Calculated properties

r2SCAN run on PtNi4Al5 in P4/m, -1% biaxial strain in the (001) plane finished: calculated band gap = 0.00 eV
HSE06+D3(BJ) run on C22H19NOSe in #1 (remark: without LO-TO splitting) finished: top optical phonon = 3230 cm-1
r²SCAN+SOC run on SrPdSn2 in #63 finished: energy of formation = -0.72 eV/atom
HSE06 run on SrPdP in #194 (remark: doubtful: it includes the strain energy of another functional's geometry) finished: energy of formation = -1.10 eV/atom
r2SCAN run on ZnSnGePAs in P1, +2% biaxial strain in the (001) plane finished: volume = 22.6 Å³/atom
r2SCAN run on RbRuO3 in #166, in the KRuO3 lattice finished: density of states within about 0.2 eV of the Fermi level = 0.478 states/eV per atom
mBEEF run on Sn6Ge5Si in #156, under biaxial strain of -2.4% in the (0001) plane finished: density of states within about 0.4 eV of the Fermi level = 0.196 states/eV per atom
optB88-vdW run on Ge5Te6 in #166, under biaxial strain of +2% in the (0001) plane, other dimensions fixed finished: density of states within about 0.4 eV of the Fermi level = 0.532 states/eV per atom